We ran DFT (LDA) on the Va_{Hf}^{0} defect in rhombohedral TiHfCN (R3m, no. 160) (28-atom cell, from the pure elements) (remark: doubtful: it includes the strain energy of another functional's geometry) and found that its defect formation energy is 6.44 eV.